AgHg2GaSe4 [I-42m], In substituting for Hg, 1 in 8; LDA (remark: doubtful: it includes the strain energy of another functional's geometry); substitution energy -0.22 eV